Calculated properties

compound	space group	case	theory	remark	result	measured
Bi₂Te₃	-	two-dimensional crystal, 2L, θ = 180°, Te aligned over a deeper Te atom	HSE06 hybrid DFT	-	calculated direct gap Eg,dir 1.010 eV	-
orthorhombic ordered NaTa₀.₅Nb₀.₅O₃	Pmm2	(1,1) superlattice	GGA-PBEsol	-	effective mass of electrons 0.45 m_e	-
tetragonal CsNaS	P4/nmm	-	PBE+D3(BJ)	-	formation enthalpy -1.20 eV per atom	-
CoPt2Ni	Pmmm	-	GGA-PBEsol	-	net spin moment 0.80 Bohr magnetons per atom	-
GeC	-	two-dimensional crystal, bilayer, 180° twist, C above a hollow site	GGA-PBEsol	-	EA 3.56 eV	-
TaS₂	-	two-dimensional crystal, parallel bilayer, S-on-S stacking	PBE+D3(BJ)	-	electronic DOS in a window of about ±0.2 eV centered on the Fermi energy 0.746 states/eV per atom; bilayer binding energy 0.364 J/m2	-
zinc-blende AlP	F-43m	-	GFN1-xTB (tight binding)	-	mean atomic volume 21.5 Å3/atom	-
InGaAl2As3Sb	P1	1 + 1 superlattice	PET-MAD-S 1.6 (machine-learned potential)	-	formation enthalpy -0.42 eV per atom	-
triclinic ordered InMg₀.₅Zn₀.₅SiN₃	P1	(1,1) superlattice	GGA-PBE	doubtful: it includes the strain energy of another functional's geometry	formation enthalpy -0.58 eV per atom	-
orthorhombic ordered Mo₀.₅W₀.₅B₄	Pmmn	(2,2) superlattice	PET-MAD-S 1.6 (machine-learned potential)	-	bulk modulus B 293 GPa	-
trigonal NbWTa₂S₃Te₃Se₂	P3m1	(2,2) superlattice	rVV10	-	mean atomic volume 23.3 Å3/atom	-
orthorhombic TaV	Cmmm	(1,1) superlattice	r2SCAN meta-GGA	-	electronic DOS in a window of about ±0.4 eV centered on the Fermi energy 1.476 states/eV per atom	-
GaTe	-	two-dimensional crystal, 2L, parallel, top-layer Te over bottom-layer Ga	PBE+D3(BJ)	-	unit cell dimension a 4.079 Å; avg. NN distance rNN 2.561 Å; vertical distance between the top and bottom atoms 13.29 Å; spacing d between monolayer centers in the bilayer 8.286 Å	-
monoclinic RuPtNi₂Ge₄	Pm	-	MACE-MPA-0 (machine-learned potential)	-	formation enthalpy -0.34 eV per atom	-
MgZnO2	P3m1	3 + 3 superlattice	GGA-PBE	-	mean atomic volume 12.3 Å3/atom	-
Pd	Fm-3m	-	revPBE	-	calculated energy gap 0.00 eV	band gap 0 eV (a metal, no gap)